DFT-r2SCAN run on orthorhombic Ag2NiF4 (1 0 1) [No. 55] finished: surface energy per unit area = 0.57 J m⁻²
DFT-r2SCAN run on orthorhombic LaFeO3 [Pnma], (010) surface finished: surface energy per unit area = 1.14 J m⁻²
r²SCAN+U+rVV10 run on tetragonal FeWO4Cl (0 0 1) [No. 129] finished: surface energy per unit area = 0.32 J m⁻²
r²SCAN+rVV10 run on trigonal Mo2S7 (0001) [No. 143] finished: surface energy per unit area = 0.14 J m⁻²
DFT-r2SCAN run on triclinic TcAs4 (0 0 1) [No. 2] finished: surface energy per unit area = 0.66 J m⁻²
DFT-r2SCAN run on tetragonal LiMnAs (0 0 1) [No. 129] finished: surface energy per unit area = 0.39 J m⁻²
DFT-r2SCAN run on monoclinic Sc2PdGe (0 1 2) [No. 11] finished: surface energy per unit area = 1.21 J m⁻²
DFT-r2SCAN run on tetragonal Sc3Nb2Fe8Zn2 (0 0 1) [No. 82] finished: surface energy per unit area = 2.09 J m⁻²
DFT-r2SCAN run on LaNi2As2 [I4/mmm], (103) surface, no spin finished: surface energy per unit area = 0.68 J m⁻²
DFT-PBEsol run on Sc3HfIrPt3BiSb3 [R3m], (0001) surface (remark: may be polar) finished: surface energy per unit area = 1.53 J m⁻²
DFT-r2SCAN run on trigonal Fr3(TeO3)I (01-11) [No. 143] finished: surface energy per unit area = 0.10 J m⁻²
DFT-r2SCAN run on trigonal Mn2FeIr (10-10) [No. 152] finished: surface energy per unit area = 2.24 J m⁻²